Calculated properties

K2NaRbAg2Bi2 in Pm was studied in revPBE0 (remark: doubtful: it includes the strain energy of another functional's geometry), where its ΔH_mix relative to K3RbAg2Bi2 (Pm) and Na3RbAg2Bi2 (Pm) equals 3.362 meV/atom.